Simulation summary

ωB97X-V run on transition structure for formation of RuO(C2H5)F3 and Al(C2H5)2F via gas-phase ligand exchange of RuOF4 with Al(C2H5)3, singlet-state reaction finished: Ru-F distance (breaking bond) = 1.93 Å, Ru-F Mayer bond order (breaking bond) = 0.56, Al-C distance (breaking bond) = 2.03 Å, Al-C Mayer bond order (breaking bond) = 0.86, Ru-C distance (forming bond) = 3.07 Å, Ru-C Mayer bond order (forming bond) = 0.18
ωB97X-D3(BJ) run on insertion RuF5(g) + SiF2(g) → Ru(SiF3)F4(g) (remark: a species has a lower, rearranged form) finished: Ru-F distance (broken bond, in the product) = 3.23 Å, Ru-F Mayer bond order (broken bond, in the product) = 0.00, Ru-Si distance (new bond in the product) = 2.39 Å, Ru-Si Mayer bond order (new bond in the product) = 0.87, Si-F distance (new bond in the product) = 1.56 Å, Si-F Mayer bond order (new bond in the product) = 1.25